With HISS, we obtain for a near-interface Si dangling bond with two Si and one Ge back-bonds at SiO₂ on Si-strained Si₀.₅Ge₀.₅(001) (0.8 Å into the Si0.5Ge0.5 from interface 2, total charge 0, reaction: Si• + NH3 → Si-NH2 + H) (remark: one path at one site in one model; the bonds that change differ from those named; the released atom ends up bonded, not free; not checked against measurements) an energy of the reaction-path starting point relative to the neutral dangling bond and NH₃ at infinite separation of -0.17 eV, a saddle-point energy relative to the neutral dangling bond and NH₃ at infinite separation of 1.67 eV and an energy change from the isolated neutral dangling bond and gaseous NH₃ to the final state of 0.58 eV.